Computed values

Within r²SCAN, Ir-193 Mossbauer data on Mn3Ir (space group P63/mmc) is found to have a δ(Ir) relative to metallic Ir of 0.91 mm/s.
Ir-193 Mossbauer data on Fe14NiIr (space group Cmmm) was studied in r²SCAN, where its δ(Ir) relative to metallic Ir equals 1.10 mm/s.
Within r²SCAN, Ir-193 Mossbauer data on La2ZnIrO6 (space group R-3) is found to have a δ(Ir) relative to metallic Ir of -0.99 mm/s.
Within r²SCAN, Ir-193 Mossbauer data on IrPdP (space group P4/nmm) is found to have a δ(Ir) relative to metallic Ir of -0.77 mm/s.